Calculated properties

Formula, Space group, Case, Functional, Remark, Result
theta-Al2O3, "C2/m, no. 12", "Ga-Mg pair (GaAl–MgAl), charge +1, spin 1, on the Al site with 4 O at a mean 1.77 Å and the Al site with 6 O at a mean 1.93 Å, about C1 symmetry, nucleus: O with 2 Al at 1.83 to 1.97 Å and 1 Mg at 2.10 Å, 3.18 Å from the atom with the most spin", PBEsol on HSE06 geometries, -, a_iso(¹⁷O) -9.50 MHz; ¹⁷O anisotropic hfi parameter (A∥ − a)/2 -34.3 MHz; e²qQ/h for ¹⁷O -6.51 MHz; Voronoi spin population of the atom 0.465 electrons
fluorinated monoclinic HfO2(-111) with a surface F density of 18.3 × 10¹⁴ cm⁻², -, "surface Hf atom (bonded to 4 F and 4 O; 2.2 Å below the adsorbate-free surface's top heavy atom) beside intact adsorbed WF6, θ = 0.76 nm⁻²", PBEsol ΔSCF on r2SCAN+rVV10 geometries, "its lab check passed, but had no case like this; the surface is metastable, as it has a lower form; a bond of the surface opens; less sure for a transition metal in a compound", Hf 4f7/2 core-level shift with respect to the substrate line 0.97 eV
low-cristobalite SiO2(101) (single-silanol coverage: 4.9 nm⁻²), -, "band of the Hf-O stretch of OH bonded to Hf (the higher in wavenumber of 2 such; one mode per cell) at the reacting site before the step Hf-O-H* + SiMe3(NMe2) → Hf-O-SiMe3* + HNMe2 (earlier: HfCl4 binds at O-H and loses Cl as HCl, then H2O replaces the grafted group's Cl with OH, releasing HCl (three times)), 1.6 nm² supercell", rev-vdW-DF2, "not checked against measurements; less sure, as it couples to atoms that were held", out-of-plane IR intensity per cell 42 km/mol
"In-Ga-Zn oxide (amorphous, 2:1:3 metal atomic ratio)", -, "11 O atoms (those within 4 Å of the defect) at interstitial H (charge -1; as H on metal; nearest metals Zn at 1.6 Å, Zn at 1.7 Å, Zn at 2.8 Å, Zn at 2.8 Å and Ga at 3.0 Å)", r2SCAN, "not checked against measurements; a learned potential made the glass; usually not the lowest form at this charge; without the cell's charged background, about 0.2 eV higher per unit of positive charge", "mean O 1s binding energy shift in the initial-state approximation, relative to the same atoms without the defect -0.21 eV"
4H-CSi, -, "S-vacancy pair (SC–VSi), 4H polytype, charge 0, spin 1, on the hexagonal site of C and the hexagonal site of Si, about Cs symmetry, nucleus: Si with 4 C at 1.83 to 1.91 Å, 1.83 Å from the atom with the most spin, mean of 2 alike, the lower in isotropic coupling's size of 2 such", DD-PBE0 on HSE06 geometries, the isotropic part lacks core polarization, ²⁹Si isotropic hyperfine coupling constant 10.9 MHz; ²⁹Si anisotropic HFCC A_aniso (A∥ = A_iso + 2A_aniso) -0.44 MHz
beta-Ga2O3, "C2/m, no. 12", "Co incorporated on the Ga sublattice (CoGa), Ga site surrounded by 6 O atoms averaging 2.00 Å away, m_tot(q = 0) = 2 μB, m_tot(q = -1) = 3 μB, q = 0 not in its ground-state configuration", HSE06, a lower electronic state was found, "generalized coordinate change ΔQ, charge states 0/-1 1.91 amu^½ Å; largest shift in atomic position between the relaxed 0 and -1 charge states 0.20 Å"
bare amorphous InGaZnO4, -, "band of the antisymmetric C-H stretch of CH3 bonded to Al (4 modes per cell) at the reacting site before the step AlMe2* → AlMe* + Me* (earlier: AlMe3 monomer dissociates at its bond to Me), 1.2 nm² cell", r2SCAN+rVV10, "such values missed their lab check in r2SCAN+rVV10; one small patch, and a learned potential made the glass", "harmonic wave number of the lowest-energy mode in the band 3028 cm⁻¹; upper end of the band's harmonic frequency range 3071 cm⁻¹; harmonic frequency (E ⊥ surface) 3065 cm⁻¹; IR frequency in the harmonic approximation, with the E-field along the surface 3060 cm⁻¹"
"hydroxylated hexagonal La2O3(0001), with 10.0 OH per nm²", -, "reaction OH* + N2H4 → NHNH2* + H2O (surface group's replacement), 1.20 nm² cell", transition-state theory on rev-vdW-DF2//r2SCAN+rVV10, not checked against measurements; the barrier may be largely the molecule's release from another site; the products lie above the transition state; the saddle may be that of another motion, "log rate (base 10, s⁻¹ per free site) with the gas at 1 Torr as the initial state, at 100 °C -3.6; log rate (base 10, s⁻¹ per free site) with the gas at 1 Torr as the initial state, at 200 °C -2.6; log rate (base 10, s⁻¹ per free site) with the gas at 1 Torr as the initial state, at 300 °C -2.0; log rate (base 10, s⁻¹ per free site) with the gas at 1 Torr as the initial state, at 400 °C -1.5; log10(k/s⁻¹) from the adsorbed state at 100 °C -1.4; log10(k/s⁻¹) from the adsorbed state at 200 °C 1.5"
amorphous Ga-Zn oxide (Ga:Zn = 1:2), -, "Zn atom (bonded to 5 O; to 4 O without the defect; 3.74 Å from the defect) at interstitial H (charge -1; as a hydroxyl; nearest metals Ga at 2.3 Å, Zn at 2.4 Å, Zn at 2.6 Å, Zn at 2.7 Å and Zn at 3.0 Å)", LAK on r2SCAN geometries, "such values missed their lab check; a learned potential made the glass; metals trap two of the electrons, and in HSE06 such forms are almost never as stable as charge +1; includes a lasting rearrangement of the glass", nuclear quadrupole coupling constant C_Q of ⁶⁷Zn 14.0 MHz
"aqueous-phase scission of the Si-N linkage of the cluster Si(NHSiH3)(NH2)2-NH2 (model for Si3N4) by HO2⁻, keeping the anion's O-O bond unbroken", -, "with 3 extra explicit water molecules and 1 M etchant, via an associative route", ωB97M-V/C-PCM//B3LYP-D4, this method missed its lab check; ωB97M-V's Si-N barriers are far below those from measured etch rates, "Δ‡G at 25 °C (greatest increase from the reactants or any preceding local minimum) 44.7 kJ/mol; log₁₀(k_TST/s⁻¹) per bond (25 °C, [etchant] = 1 M) 5.0"
pristine GaN(10-10), -, "etch step SOCl2(g) → Cl (on 1 Ga) + SOCl (on 1 Ga and 1 N) (SOCl2 breaking its S-Cl bond), 0.99 nm² supercell", r2SCAN+rVV10, -, zero-point energy correction to the adsorption energy prior to reaction 0.02 eV
bilayer of PtSSe (S-Pt-Se from the bottom) on PtSSe (Se-Pt-S from the bottom) in AcB CaB stacking, -, "bottom-up stacking notation, uppercase anions", HSE06 on r2SCAN+rVV10 geometries, not checked against measurements, calculated VBM–CBM gap 1.42 eV